Computed values

Within optB88-vdW, AlGa<sub>3</sub>P<sub>2</sub>N<sub>2</sub> (Pmm2) (remark: doubtful: it includes the strain energy of another functional's geometry) is found to have an energy relative to the composition-weighted average of Ga<sub>3</sub>AlN<sub>4</sub> and Ga<sub>3</sub>AlP<sub>4</sub> in their Pmm2 forms of 241.6 meV per atom.